DFT results

* tetragonal Pd$_{3}$Al in P4/mbm, neutral point defect Al$_\text{Pd}$ (12-fold site), cell size N$_{atoms}$ = 32: HSE06 hybrid DFT density of states N(E) averaged over approximately E$_{F}$ ± 0.4 eV 0.260 states/eV per atom
* cubic La$_{3}$Se$_{4}$ in I$\bar{4}$3d, point defect Br$_\text{Se}$, 1 out of 16: optB88-vdW (remark: doubtful: it includes the strain energy of another functional's geometry) ΔE$_{sub}$ 0.52 eV
* tetragonal TiNbV in P4/nmm, (110)-oriented surface, film thickness 6.7 Å: r2SCAN+rVV10 γ$_{surf}$ 2.43 J/m^2
* tetragonal Cr$_{2}$As in P4/nmm, (001)-oriented surface, film thickness 12.4 Å: GGA-PBEsol work function 4.10 eV
* monoclinic CsAgTeS$_{3}$ in P2$_{1}$/c, (001)-oriented surface, film thickness 12.2 Å: DFT-LDA VBM depth below vacuum 4.50 eV
* orthorhombic Ga$_{2}$B$_{3}$P$_{5}$ in Imm2, point defect Si$_\text{P}$ (next to 1 B), 1 out of 15: GGA-PBEsol (remark: doubtful) M$_{tot}$ per cell 0.163 Bohr magnetons, maximum local spin moment 0.018 Bohr magnetons
* trigonal NaIrS$_{2}$ in P$\bar{3}$m1, (11$\bar{2}$0)-oriented surface, film thickness 9.1 Å: SCAN+rVV10 VBM depth below vacuum 4.68 eV
* RhNi5Cu6 in P2/m, (001) surface, 12.3 Å film: r2SCAN meta-GGA (remark: doubtful) work function 4.92 eV
* monoclinic SrAgCrSe$_{3}$ in P2$_{1}$/m: TPSS maximum local spin moment 3.054 Bohr magnetons
* monoclinic Cd$_{6}$S$_{2}$SeTe$_{3}$ in Cm: HSE06 hybrid DFT a-axis lattice constant 14.70 Å, b 4.438 Å, unit cell dimension c 12.47 Å, mass density 5.406 g/cm³, avg. NN distance r$_{NN}$ 2.657 Å, cell angle beta (conventional cell) 115.0 deg
* La2Pt4AlSi3 in C222, neutral Al interstitial, 30-atom cell: GAM density of states N(E) averaged over approximately E$_{F}$ ± 0.4 eV 0.468 states/eV per atom
* cubic SrYPb$_{6}$ in Fm$\bar{3}$m: GGA-PBEsol (remark: doubtful) density of states N(E) averaged over approximately E$_{F}$ ± 0.4 eV 0.445 states/eV per atom